DFT results

Formula & Space group & Theory & Result \\
\hline
MoAsP & C2/m & LDA & density of states within about 0.2 eV of the Fermi level 0.350 states/eV per atom \\
TiNiCuAl & F-43m & EAM (force field) & elastic constant C11 91.85 GPa; elastic constant C12 95.48 GPa; elastic constant C44 64.12 GPa \\